formula	symmetry	system	method	remark	result
K4AuHCl2	P2/m	-	r²SCAN	-	mean electron effective mass 0.55 m_e
ScHf3O2S2	P3m1	-	GGA-PBEsol	without LO-TO splitting	highest zone-center phonon frequency 381 cm-1
SrZnC2O6	R-3	-	BEEF-vdW	-	lowest optical phonon at the zone centre (negative if imaginary) 82.14 cm⁻¹
HfTiFe4	F-43m	-	HSE	doubtful: it includes the strain energy of another functional's geometry	formation energy -0.16 eV/atom
Ti3Mo2Pt	P4/mmm	P = 6 GPa	r²SCAN	without LO-TO splitting	highest zone-center phonon frequency 312 cm-1
Sn5PbS2Se2Te2	Amm2	-	GGA-PBEsol	doubtful: the gap is so narrow that the bands may be inverted	hole mass (harmonic mean over directions) 0.191 m_e
potassium metatantalate	Pm-3m	-2% uniaxial strain parallel to [111]	PET-OMAD-S (machine-learned potential)	-	energy relative to the unstrained cell 3.882 meV/atom; uniaxial stress, positive in tension -4.932 GPa
KLaIn2I5Cl	P1	-	HSE	-	volume 47.9 Å³/atom
CuC4N2H4Cl2	C2/m	P = 3 GPa	HSE06+D3(BJ)	without LO-TO splitting	highest zone-center phonon frequency 3279 cm-1
RbGaF3	P-1	-	GGA-PBEsol	-	formation energy -2.58 eV/atom
Cs2LaLuS4	P-3m1	-	PET-MAD-S 1.6+D3(BJ) (machine-learned potential)	-	formation energy -2.23 eV/atom
B4P2AsSb	P3m1	-	WC	doubtful: the gap is so narrow that the bands may be inverted	mean electron effective mass 0.35 m_e
Ga2SeTeS	Cc	-	BLYP	-	hole mass (harmonic mean over directions) 0.934 m_e
CaNi4O8	R-3m	+0.5% (0001) biaxial strain	r²SCAN	-	volume 11.9 Å³/atom
Sc3TiIr4	P4/mmm	-	MACE-MPA-0 (machine-learned potential)	doubtful: it relaxed to a cell whose proportions differ from the given one's by over 8%	bulk modulus 168 GPa
HgSnS	Pmn21	-	sX-LDA	-	calculated smallest direct gap 1.304 eV; hole mass (harmonic mean over directions) 0.334 m_e